MACE-MPA-0 (machine-learned potential) predicts that MnZnTe$_{2}$ in R3m (remark: not the ground state) has a formation energy of -0.32 eV per atom.